DFT results

HSE06 on r2SCAN+rVV10 geometries run on 6-layer stack of BN in Ab Bc Ab Ca Ab Bc stacking, stacking listed bottom to top, anions in uppercase (remark: not checked against measurements) finished: share of the CBM partial charge density in layer 5 from the bottom = 14 %, share of the CBM partial charge density in layer 6 from the bottom = 9 %
HSE06 on r2SCAN+rVV10 geometries run on MoS2 multilayer of 6 layers stacked AbA CaC AbA BcB AbA BcB, stacking listed bottom to top, anions in uppercase (remark: not checked against measurements) finished: share of the CBM partial charge density in layer 5 from the bottom = 0.00 %, share of the CBM partial charge density in layer 6 from the bottom = 0.00 %